First-principles data

Ca3C3I2 (space group Cmcm) by r2SCAN+rVV10 -> formation energy -0.80 eV per atom
Si4C4HF (space group P3m1) by r2SCAN -> formation energy -0.67 eV per atom